Computed values

When LaBiO₂Se in I4mm is calculated with DFT (r2SCAN), the calculated band-gap energy is 1.81 eV. Experiment gives unstrained Bi2S3 (Pnma) a band gap of 1.3 eV (298 K). When stibnite-type Bi₂S₃ (-2.4% uniaxial strain along [001], other dimensions held) is calculated with r2SCAN+D3(BJ), the calculated band-gap energy is 1.57 eV.